Simulation summary

## amorphous SiO2 surface with 4.1 OH groups per square nanometer, reaction O-H* + SiH3(NsBu2) → O-SiH3* + HNsBu2 (first ligand exchange; NsBu2 = di-sec-butylamido), 1.45 nm² cell
rev-vdW-DF2//r²SCAN+rVV10 results
remark: not checked against measurements; one patch of a glass that a learned potential made
adsorption energy prior to reaction (negative values indicate binding): -1.04 eV
reaction energy from separated reactants to separated products: -0.66 eV
E(separated products) − E(separated reactants) at the best site found: -0.79 eV
ΔE_rxn from separated reactants to products still adsorbed on the surface: -1.29 eV
energy of desorption of the volatile reaction product: 0.63 eV

## (110) surface of silicon with every outermost atom terminated by a single hydrogen atom, etch step (*Si)(*SiH)2Si(OCH3) + H2O(g) → (*Si)(*SiH)Si(OCH3)(OH) + *SiH2 (H2O breaking the Si-Si chain bond), 1.25 nm² cell
r²SCAN+rVV10 results
remark: not checked against measurements
pre-reaction adsorption energy (negative = favorable): -0.23 eV
reaction energy from separated reactants to product: 0.27 eV
product energy relative to the separated reactants at the best site found: 0.19 eV